compound & space group & case & theory & result \\
\hline
Ag3VSe4 & P-43m & - & r2SCAN+rVV10 & bulk elastic modulus 24 GPa \\
Mg12Be12Al3Si22P47 & P1 & - & LAK & E_form -0.4 eV per atom \\
Ti2CuHg2 & I4/mmm & - & a learned potential, on slabs that it relaxed and DFT didn't & area-weighted surface energy of the Wulff shape (MLIP-relaxed slabs, no DFT relaxation) 1.37 J/m2; relative area of the predominant {hkl} family on the equilibrium crystal shape (ECS), from MLIP-optimized slabs without DFT reoptimization 32 %; equilibrium morphology flatness from MLFF-optimised slabs without DFT re-optimisation 1.45; elongation of the Wulff polyhedron based on surface slabs relaxed by a machine-learned force field instead of DFT 1; Wulff shape sphericity (MLIP-relaxed slabs, no DFT relaxation) 0.93 \\
TaIr8 & I4/mmm & (110) surface & r2SCAN & WF 5.2 eV \\